r²SCAN ΔSCF on r²SCAN+rVV10 geometries gives a surface Mo atom (bonded to 10 Mo, and to 2 Cl of the adsorbate; 0.1 Å above the adsorbate-free surface's top heavy atom) beside the adsorbed product of the step MoCl3* → MoCl2* + Cl* (earlier: MoCl5 dissociates at its bond to Cl, then the fragment gives Cl to the face) on adsorbate-free Mo(110) (adsorbed at a surface density of 0.89 × 10¹⁴ per cm²) (remark: its lab check passed, but had no case like this; the product may have lower forms) a Mo 3d5/2 BE (vs. E_F, one-point calibration to experiment) of 227.84 eV, a Mo 3d5/2 binding energy shift relative to the substrate peak of -0.06 eV, an initial-state contribution to the Mo 3d5/2 core-level shift relative to the substrate peak of 0.14 eV and a core-hole screening contribution to the Mo 3d5/2 BE shift relative to the substrate signal of -0.20 eV.